{"formula": "the gas-phase dissociative ionization e⁻ + GeMe3(tBu) → GeMe2(tBu)⁺ + CH3 + 2 e⁻", "xc": "ωB97M-V//ωB97X-D3(BJ)", "remark": "not checked against measurements", "thermochemical threshold at 0 K [eV]": 9.53}
{"formula": "vacant N site near the interface of Si3N4 on both polar faces of GaN", "case": "4.0 Å into the amorphous Si3N4 from interface 2, the N face, (000-1), of GaN against Si3N4, at a site bonded to 3 Si", "xc": "HISS", "remark": "one site in one model; a metastable level in HSE06; the same calculation in HSE06 missed its lab check", "(+2/+1) charge transition level above the VBM of GaN [eV]": 1.69, "(+1/0) charge transition level above the VBM of GaN [eV]": 4.04}